With r2SCAN on r2SCAN+rVV10 geometries, we obtain for a surface Ta atom (bonded to H and 10 Ta; level with the adsorbate-free surface's top heavy atom; one of 2 alike) beside the adsorbed product of the step Et* → CH2=CH2* + H* (earlier: Et is adsorbed alone) on clean Ta(110) surface (at a coverage of 0.81/nm²) (remark: the product may have lower forms) a ground-state Bader charge of Ta of 0.10 e, a Bader charge of Ta with the core hole (hole charge included) of -0.61 e and an initial-state ΔBE(Ta 4f7/2) range across like atoms (max − min) of 0.16 eV.
Calculations on Ta_i in amorphous TiB$_{2}$ (initially placed in the largest voids and relaxed, averaged over sites) with r²SCAN (remark: a learned potential made the glass) yield an atoms-in-molecules (AIM) charge on Ta at the saddle of the easiest diffusion jump of 1.16 e, a Ta Bader volume in the transition state for the lowest-barrier migration hop of 14.0 Å3, a local magnetic moment of Ta at the transition state of the lowest-barrier jump of 0 Bohr magnetons and a NN distance of Ta (saddle point, lowest-barrier hop) of 2.23 Å.
Calculations on Ta_i in amorphous Ni$_{50}$Zr$_{50}$ (initially placed in the largest voids and relaxed, averaged over sites) with r²SCAN (remark: a learned potential made the glass) yield an atoms-in-molecules (AIM) charge on Ta at the saddle of the easiest diffusion jump of 0.05 e, a Ta Bader volume in the transition state for the lowest-barrier migration hop of 19.7 Å3, a local magnetic moment of Ta at the transition state of the lowest-barrier jump of 0 Bohr magnetons and a NN distance of Ta (saddle point, lowest-barrier hop) of 2.38 Å.
Calculations on Ta diffusion via vacancies in OsAl in Pm$\bar{3}$m (starting from Ta_Os + V_Os, lowest-energy pair with Ta moved to the Al site) with r²SCAN yield a Bader charge of Ta in the lowest-energy configuration of 1.35 e, a Ta magnetic moment in the lowest-energy configuration of 0 Bohr magnetons, a relaxation volume in the lowest-energy state of 5.0 Å3, a shortest Ta–Os interatomic distance in the most stable configuration of 2.58 Å and a shortest Ta–Al interatomic distance in the most stable configuration of 2.76 Å.
With r²SCAN, we obtain for Ta on Si's site in Pd2Si in P-62m (the lowest of the inequivalent sites) a partial charge on tantalum from Bader analysis of 1.62 e, a local magnetic moment on Ta of 0 Bohr magnetons, a relaxation volume ΔV$_{rel}$ of 8.8 Å3, a minimum Ta-Pd distance of 2.55 Å and a minimum Ta-Si distance of 3.05 Å.
Calculations on Ta_i in amorphous Ta$_{39}$Al$_{14}$N$_{47}$ (initially placed in the largest voids and relaxed, averaged over sites) with r²SCAN (remark: a learned potential made the glass) yield an electrons lost by Ta at its resting site (Bader analysis) of 1.55 e, a QTAIM atomic volume of Ta at the equilibrium position of 13.7 Å3, a local moment on the Ta atom at its resting site of 0 Bohr magnetons and a d$_{NN}$ of Ta at its relaxed site of 2.06 Å.
Calculations on a Ta atom (in C12H29N3Ta; bonded to 3 N, and to 2 O of the surface) of the adsorbed product of the step O-H* + Ta(NtBu)(NEt2)3 → O-Ta(NtBu)(NEt2)2* + HNEt2 on amorphous HfO$_{2}$ surface at a coverage of 6.7 OH per nm² (at a coverage of 0.84/nm²) with r2SCAN on r2SCAN+rVV10 geometries (remark: one small patch, and a learned potential made the glass; the product may have lower forms) yield a ground-state Bader charge of Ta of 2.53 e, a Bader charge of Ta with the core hole (hole charge included) of 2.34 e and a Bader electron gain ΔN of the adsorbate in response to core ionization (overestimates the transferred charge) of 0.25.
Calculations on Ta diffusion via vacancies in MoP in P$\bar{6}$m2 (occupying the Mo lattice site, associated with a missing Mo atom) with r²SCAN (remark: a structure wasn't relaxed in its final electronic state) yield a Bader charge of Ta in the lowest-energy configuration of 1.42 e, a Ta magnetic moment in the lowest-energy configuration of 0 Bohr magnetons, a relaxation volume in the lowest-energy state of 0.1 Å3 and a shortest Ta–P interatomic distance in the most stable configuration of 2.43 Å.
Calculations on a N–Ta defect pair (N$_{O}$–Ta$_{Hf}$) in HfZrO$_{4}$ in Pc (polar orthorhombic phase, Hf and Zr in alternate (001) planes, charge -2, on the O site with 2 Hf at 2.13 to 2.25 Å and 2 Zr at 2.13 to 2.26 Å, atom: Ta with 1 N at 1.98 Å and 5 O at 2.06 to 2.23 Å, part of the defect) with r²SCAN yield a ground-state Bader charge of Ta of 2.24 e.
Calculations on an extra Ta atom in amorphous Ti38B25N37 (relaxed from the largest voids, mean over sites) with r²SCAN (remark: a learned potential made the glass) yield an atoms-in-molecules (AIM) charge on Ta at the saddle of the easiest diffusion jump of 1.49 e, a Ta Bader volume in the transition state for the lowest-barrier migration hop of 14.0 Å3, a local magnetic moment of Ta at the transition state of the lowest-barrier jump of 0 Bohr magnetons and a NN distance of Ta (saddle point, lowest-barrier hop) of 2.03 Å.
Calculations on an extra Ta atom in amorphous W50Si20N30 (relaxed from the largest voids, mean over sites) with r²SCAN (remark: a learned potential made the glass) yield an atoms-in-molecules (AIM) charge on Ta at the saddle of the easiest diffusion jump of 1.41 e, a Ta Bader volume in the transition state for the lowest-barrier migration hop of 12.9 Å3, a local magnetic moment of Ta at the transition state of the lowest-barrier jump of 0 Bohr magnetons and a NN distance of Ta (saddle point, lowest-barrier hop) of 2.07 Å.
With r2SCAN on r2SCAN+rVV10 geometries, we obtain for a Ta atom (in C8H19N2Ta; bonded to 2 N, and to 2 O of the surface) of the adsorbed product of the step O-H* + O-Ta(NtBu)(NEt2)2* → (O)2Ta(NtBu)(NEt2)* + HNEt2 (earlier: Ta(NtBu)(NEt2)3 binds at O-H and loses NEt2 as HNEt2) on amorphous Ta$_{2}$O$_{5}$ surface at a coverage of 4.7 OH per nm² (at a coverage of 0.79/nm²) (remark: one small patch, and a learned potential made the glass; the surface is metastable, as it has a lower form; the product may have lower forms) a ground-state Bader charge of Ta of 2.50 e, a Bader charge of Ta with the core hole (hole charge included) of 2.34 e and a Bader electron gain ΔN of the adsorbate in response to core ionization (overestimates the transferred charge) of 0.39.